Hf6N5 (C2/m), (10-1) slab
functional: r2SCAN
WF: 2.70 eV

Cu2Bi4Te (R-3m)
functional: r2SCAN+rVV10
shear modulus μ: 14 GPa
E-modulus: 38 GPa

RbNaLiTlF6 (C2/c)
functional: HSE06
computed energy band gap: 5.61 eV

Cs5Cd3F11 (P4/mmm)
functional: r2SCAN+rVV10
E_form: -2.81 eV atom⁻¹